Calculated properties

BaO6PbZr2 (Pmm2) was studied in DFT (PBE), where its formation energy from the elements equals -2.9 eV per atom.
A two-dimensional structure of GeSSe (P3m1) (layer count 1) was studied in PET-MAD-S 1.6+D3(BJ) (machine-learned potential), where its formation energy from the elements equals -0.2 eV per atom.